DFT results

We ran r²SCAN on SnGe2S2O4 (P1) and found that its mean S–neighbor distance (2 nearest neighbors) is 2.295 angstrom.

When ordered SiTe0.5S1.5 (No. 5) is calculated with GGA-PBE, the mean S–neighbor distance (2 nearest neighbors) is 2.169 angstrom and the mean Te–neighbor distance (2 nearest neighbors) is 2.519 angstrom.

We ran r²SCAN on GeSiS3O (P1) and found that its mean S–neighbor distance (2 nearest neighbors) is 2.172 angstrom.

When ordered SiSe1.5S0.5 (No. 5) is calculated with GGA-PBEsol, the mean S–neighbor distance (2 nearest neighbors) is 2.155 angstrom and the mean Se–neighbor distance (2 nearest neighbors) is 2.291 angstrom.

We ran GGA-PBEsol on MgHgSi2S5O (No. 1) and found that its mean S–neighbor distance (2 nearest neighbors) is 2.314 angstrom.

When Ca2Ir2S5O (No. 38) is calculated with GGA-PBE, the mean S–neighbor distance (2 nearest neighbors) is 2.394 angstrom.

We ran r²SCAN on ordered TlSe0.25S0.75 (No. 42) and found that its mean S–neighbor distance (2 nearest neighbors) is 2.578 angstrom.

When W2S3O3 (No. 69) is calculated with r²SCAN, the mean S–neighbor distance (2 nearest neighbors) is 2.340 angstrom.